{"compound": "Cs1 In2 P1", "space_group": "I41/amd, No. 141", "method": "SOGGA11", "remark": "doubtful: it includes the strain energy of another functional's geometry", "formation enthalpy [eV atom⁻¹]": 0.40}